InGa4P4Sb (Cm); HSE06; calculated band gap 1.44 eV
C24H20ClNO2Te2 (P-1); M08-SO; calculated band gap 3.31 eV